Calculated properties

With HSE06//r2SCAN+rVV10, we obtain for the reaction OH(surface) + HBr(g) → Br(surface) + H2O(g) on hydroxylated rutile SnO₂(110) bearing 4.7 terminal and 4.7 bridging OH nm⁻², in which Br has replaced 9.3 OH nm⁻² (cell area 1.29 nm²) (remark: not checked against measurements; its electronic state is in doubt; sensitive to the slab's thickness) an average ΔE of reaction over the coverage range from zero to the present coverage of 0.18 eV and a ΔEr averaged over the coverage interval starting at 7.0 nm⁻² and ending at this coverage of 1.04 eV.
With HSE06 ΔSCF on r2SCAN geometries, we obtain for a Zn atom (neighbours O at 1.91, 2.01 and 2.13 Å; H at 1.63 Å; nearest metal Zn at 2.69 Å; 1.63 Å from the defect) at an O vacancy holding one H (charge -1; as H on metal; the missing O was bonded to 1 Ga and 2 Zn; nearest metals Ga at 1.5 Å, Zn at 1.5 Å, Zn at 1.9 Å, Zn at 3.1 Å and Zn at 3.2 Å) in amorphous Ga-Zn oxide (Ga:Zn = 1:5) (remark: not checked against measurements; a learned potential made the glass; it may ionize in a larger cell; metals trap two of the electrons, and in HSE06 such forms are almost never as stable as charge +1; without the cell's charged background, about 0.2 eV higher per unit of positive charge) a Zn 2p core-level shift (CLS) from the mean Zn binding energy in the pristine film of -0.50 eV.
With rev-vdW-DF2, we obtain for SiH₃SiH₂SiH₂ adsorbate on Ni/Si-terminated NiSi(111) with a preadsorbed iPr-dad density of 0.6 nm⁻² (1.54 nm² cell, iPr-dad: 1,4-diisopropyl-1,4-diazabutadiene) (remark: this method missed its lab check on clean surfaces) a formation energy (reference species: SiH₄(g), H₂(g)) of -1.15 eV.
Calculations on F on O's site next to a vacancy of Ga in beta-Ga2O3 [C2/m] (on the Ga site with 4 O neighbours at a mean 1.84 Å and the O site with 3 Ga neighbours at a mean 1.91 Å, net spin 3 μB at charge +1 and 2 μB at charge 0, in a metastable form at charge 0) with HSE06 (remark: the spin is unsure; such energies were too low in their lab check) yield a vertical optical emission energy, conduction band to defect, charge +1 before capture of 1.78 eV.